RPBE gives a single Mo adatom on W(110) with Mn in a quarter of its top layer (remark: not checked against measurements; the added element's arrangement is assumed) a hopping diffusion barrier in the easiest direction of 1.009 eV.
scalar-relativistic PBE0 gives a neutral Mn atom interacting with a neutral Mo atom in vacuum (lowest electronic state found, classical scattering by the repulsive part of the potential, by centre-of-mass energy) (remark: not checked against measurements) a momentum-transfer cross section (at 100 eV) of 3.50 Å², a momentum-transfer cross section (at 300 eV) of 2.31 Å², a momentum-transfer cross section (at 1000 eV) of 1.34 Å² and a momentum-transfer cross section (at 3000 eV) of 0.703 Å².
r²SCAN on r²SCAN+rVV10 geometries predicts that the reaction Si-C + H2O → Si-OH + H-C of one molecule with one Si-C bond in amorphous Si46N32C26H28 (SiCN:H, [H] = 21 at.%) (mean over 3 typical bonds) (remark: the same calculation in r2SCAN+rVV10 missed its lab check on reaction energies; the glass is a bond-switching model; this glass's gap and easiest reactions may be those of defects; many such bonds gave no path) has a reaction energy (from the free gas and the empty glass, negative if favourable) of -0.61 eV.
ωB97M-V//ωB97X-D3(BJ) predicts that the gas-phase dissociation SeF2⁻ → SeF + F⁻ (remark: not checked against measurements) has a dissociation energy at 0 K of 2.29 eV.
r2SCAN predicts that a Zn atom (bonded to 4 O; to 5 O without the defect; 3.89 Å from the defect) at an O vacancy holding one H (charge -1; as H on metal; the missing O was bonded to 1 Ga and 3 Zn; nearest metals Ga at 1.8 Å, Zn at 1.9 Å, Zn at 2.2 Å, Zn at 2.6 Å and Zn at 3.3 Å) in amorphous In-Ga-Zn oxide (In:Ga:Zn = 1:3:6) (remark: not checked against measurements; a learned potential made the glass; metals trap two of the electrons, and in HSE06 such forms are almost never as stable as charge +1; without the cell's charged background, about 0.2 eV higher per unit of positive charge; with the core hole its sign may differ) has an initial-state Zn 1s binding-energy shift (relative to its element's mean in the defect-free film) of -0.09 eV and an initial-state Zn 1s binding-energy shift (relative to the same atom without the defect) of -0.19 eV.
ωB97M-V/SMD//B3LYP-D4 gives NH3-assisted hydrolysis of the Si–O bond in Si(CH3)(OH)2-OSiH3 (a low-k organosilicate cluster model) in aqueous solution (3 further explicit waters, etchant at 1 mol/L, associative path) (remark: this method missed its lab check) an electronic energy of the reactant complex relative to the separated reactants of -43.8 kJ/mol, an electronic energy of the first transition state relative to the separated reactants (Si-O forms and H transfer) of -3.0 kJ/mol, an electronic energy of the intermediate relative to the separated reactants (adduct) of -19.0 kJ/mol, an electronic energy of the second transition state relative to the separated reactants (Si-O breaks) of -4.9 kJ/mol and an electronic energy of the product complex relative to the separated reactants of -41.5 kJ/mol.
transition-state theory on r²SCAN+rVV10 predicts that the reaction O-H* + Hf(MeCp)2Me(OMe) → O-Hf(MeCp)2(OMe)* + CH4 (Hf(MeCp)2Me(OMe) = methoxo(methyl)bis(methylcyclopentadienyl)hafnium) at a full inhibitor layer of butanethiol (bound by BuSH + OH* → C4H9S* + H2O; 3.3 per nm²), less one molecule per cell, on a-HfO2 (6.7 OH/nm²) (1.19 nm² cell, gas at 10 Pa) (remark: not checked against measurements; one patch of a glass that a learned potential made; with estimated vibrations) has a log10 of the net rate per site in s⁻¹, ignoring competing reactions (150 °C) of -0.9, a log10 of the net rate per site in s⁻¹, ignoring competing reactions (250 °C) of -1.8 and a log10 of the net rate per site in s⁻¹, ignoring competing reactions (350 °C) of -2.4.
r2SCAN gives layer-doped Pca21 HfO2 (Al cation fraction 6.25%, adjacent cation planes parallel to the ab plane filled in succession, charge compensated by vacancies on 1.56% of the O sublattice) (stress-free, Hf30Al2O63 cell, single domain, axis 1 the long one and 3 along the polarization as counted from fluorite) (remark: not checked against measurements) a piezoelectric constant e33 of -1.56 C/m², a piezoelectric constant e31 of -2.56 C/m², a piezoelectric constant e32 of -1.46 C/m², a piezoelectric constant e15 of -0.49 C/m² and a piezoelectric constant e24 of 0.50 C/m².
PBEsol on r²SCAN+rVV10 geometries predicts that a short-circuited Ru(0001)/Hf0.5Zr0.5O2(111)/Ru(0001) capacitor with a polar Pca2_1 film (6 cation planes thick, ordered alloy, at +2% biaxial strain, hcp Ru strained to fit the film, abrupt single-domain model, polarization counted from cubic fluorite) (remark: the same calculation in r2SCAN+rVV10 missed its lab check; includes any change in the interface's bonding) has a change in the electron barrier on polarization switching (pointing away from the electrode minus toward it) of -0.17 eV.
rev-vdW-DF2 predicts that an adatom of silicon on the Al3Ta(110) surface terminated by aluminum atoms (1.4 Si atoms/nm², most stable site) (remark: this method missed its lab check on pure metals; metastable, as a structure with a displaced host atom lies lower) has an adsorption energy (Si taken from solid Si, negative if exothermic) of 0.62 eV.
LDA gives wz-AlN with a cation-site Sc concentration of 33.3% ((0001) film at -1% biaxial strain, one quasi-random Al32Sc16N48 cell, uniform polarization reversal through the layered hexagonal structure) (remark: the same calculation in r2SCAN+rVV10 missed its lab check; real films switch at far lower fields) an intrinsic coercive field from the path's steepest slope (forward) of 23.8 MV/cm and an intrinsic coercive field from the path's steepest slope (backward) of 23.7 MV/cm.
ωB97M-V/SMD//B3LYP-D4 gives the wet-chemical oxidation of the Ge-Ge bond in a Ge(GeH3)F2-GeH3 cluster representing germanium by aqueous PAA (peracetic acid) (3 further explicit waters, etchant at 1 mol/L, multistep oxidation) (remark: this method missed its lab check; in ωB97M-V/SMD it lies below a neighboring minimum, so is no barrier from that side) a Gibbs energy of the first transition state relative to the separated reactants (Ge-O forms and H transfer, 25 °C) of 37.3 kJ/mol.
scalar-relativistic Hartree-Fock predicts that an isolated pair of neutral Na and Ge atoms (lowest electronic state found, relative to the separate atoms) (remark: not checked against measurements) has an interaction energy (1 Å apart) of 57.66 eV, an interaction energy (1.1 Å apart) of 37.45 eV, an interaction energy (1.2 Å apart) of 25.33 eV, an interaction energy (1.3 Å apart) of 17.74 eV, an interaction energy (1.4 Å apart) of 12.75 eV and an interaction energy (1.5 Å apart) of 9.267 eV.
ωB97M-V//ωB97X-D3(BJ) predicts that the gas-phase dissociation TaF4(OtBu)⁻ → TaF4 + OtBu⁻ (remark: not checked against measurements) has a dissociation energy at 0 K of 3.71 eV.
rev-vdW-DF2 predicts that Nb(CH3)3Cl on Si-terminated NbSi2(10-12) (remark: this method missed its lab check; some starts fell apart, so it may be short-lived) has a formation energy (against Nb(s), CH4(g), HCl(g) and H2(g)) of 0.39 eV.
rev-vdW-DF2 predicts that an adlayer of OH on Rh(211) (1.07 nm² cell) (remark: the surface itself rearranges; at best metastable in rev-vdW-DF2) has a work function (17.8 per nm²) of 4.76 eV and a mean Bader charge per adsorbate (17.8 per nm²) of -0.40 e.
r²SCAN+rVV10 predicts that Sc-doped layered hexagonal GaN (16.7% of cation sites, layers held flat) (clamped to the wurtzite phase's (0001) plane at -1% biaxial strain, one quasi-random Ga40Sc8N48 cell) has a mean Bader charge of Ga of 1.69 e, a mean Bader charge of Sc of 1.89 e and a mean Bader charge of N of -1.72 e.
r2SCAN predicts that an O atom (bonded to 1 In and 3 Zn; 2.66 Å from the defect) at an O vacancy holding two H (charge 0; as two H on metals; the missing O was bonded to 3 In and 1 Zn; nearest metals In at 2.1 Å, Zn at 2.1 Å, In at 2.2 Å, In at 2.6 Å and Zn at 2.9 Å) in amorphous In-Zn oxide (In:Zn = 1:3) (remark: such values missed their lab check; a learned potential made the glass) has a quadrupole coupling C_Q of ¹⁷O of 3.67 MHz and a field-gradient asymmetry η of 0.54.
harmonic transition-state theory on RPBE//rev-vdW-DF2 predicts that the reaction CH3C(CH3)CH3* → CH3C(CH2)CH3* + H* on Ru(10-11) has a log10 of the forward rate constant in s⁻¹ (200 °C) of 13.0, a log10 of the forward rate constant in s⁻¹ (300 °C) of 13.1, a log10 of the forward rate constant in s⁻¹ (400 °C) of 13.1 and a log10 of the backward rate constant in s⁻¹ (300 °C, per site at unit coverages) of 5.4.
RPBE ΔSCF on r²SCAN+rVV10 geometries predicts that a C atom (in C4O4W; bonded to O and W, and to 3 Mo of the surface; one of 3 alike) of the adsorbed product of the step W(CO)5* → W(CO)4* + CO* (earlier: W(CO)6 dissociates at its bond to CO) on bare Mo(110) (coverage 0.89 per nm²) (remark: its lab check passed, but had no case like this; the product may have lower forms) has a core-level C 1s binding energy (from the Fermi level, calibrated to one measured line) of 284.61 eV.
r²SCAN + transition-state theory gives interstitial H in amorphous InGaZnO4 of low density (4.75 g/cm³) (168-atom sample no. 2) (remark: a learned potential made the glass; the activation energy is too high, to judge by measurements) a log10 of the defect's diffusivity in cm²/s (at 100 °C, Fermi level at the conduction band minimum, with trapping at charge -1) of -21.9, a log10 of the defect's diffusivity in cm²/s (at 200 °C, Fermi level at the conduction band minimum, with trapping at charge -1) of -17.6, a log10 of the defect's diffusivity in cm²/s (at 300 °C, Fermi level at the conduction band minimum, with trapping at charge -1) of -14.7 and a log10 of the defect's diffusivity in cm²/s (at 400 °C, Fermi level at the conduction band minimum, with trapping at charge -1) of -12.7.
HSE06 ΔSCF on r²SCAN+rVV10 geometries gives a surface O atom (bonded to Si; accepting an H bond from N, accepting an H bond from O; 0.4 Å below the adsorbate-free surface's top heavy atom) beside reacted Al(NMe2)3 (turned into C6H20AlN3 (with H2 from the slab, on O)) on a-SiO2 (4.1 OH/nm²) (coverage 0.69 per nm²) (remark: its lab check passed, but had no case like this; one small patch, and a learned potential made the glass; the surface is metastable, as it has a lower form; other products may be lower) a core-level O 1s binding energy (from the vacuum level of the adsorbate-free surface, calibrated to one measured line) of 535.60 eV and a core-level O 1s binding-energy shift (relative to the substrate's own line) of -2.57 eV.
PBE0-D3(BJ)//ωB97X-D3(BJ) predicts that the gas-phase dissociative electron attachment e⁻ + BMe2(SMe) → BMe2 + SMe⁻ (remark: not checked against measurements) has a thermochemical threshold energy at 0 K of 2.77 eV.
PBE0-D3(BJ)//ωB97X-D3(BJ) predicts that the gas-phase addition WOF4 + SiH4 → W(SiH3)(OH)F4 (remark: not checked against measurements) has a reaction enthalpy at 298 K of 102.9 kJ/mol.